DFT results

Calculations on oxygen vacancy (V_O) close to the interface between amorphous SiO₂ and amorphous InGaZnO₄ (3.3 Å into the amorphous InGaZnO4 from interface 1, total charge +2, reaction: H in the O vacancy + H on a nearby anion → the vacancy + H2) with r²SCAN (remark: one path at one site in one model; not checked against measurements) yield an activation energy of the forward reaction of 1.24 eV, an energy of the transition state relative to the final state of 0.28 eV and a reaction energy ΔEr (EFS − EIS) of 0.96 eV. With HSE, we obtain for an O vacancy near the interface of HfO2/SiO2 on Si(001) (0.3 Å into the Si from interface 1, the upper (001) face of Si against SiO2, total charge +1, reaction: Si-H-Si → Si-Si + H on a nearby anion) (remark: one path at one site in one model; not checked against measurements) an activation energy of the forward reaction of 2.17 eV.